Calculations on Ge5Pb2Si5 (No. 6) with r2SCAN+rVV10 (remark: doubtful: it includes the strain energy of another functional's geometry) yield an E_form of 0.2 eV per atom.
With PET-OMat-S (machine-learned potential), we obtain for Ag3Au3Sn2 (No. 6) a V/N of 20 Å³ per atom.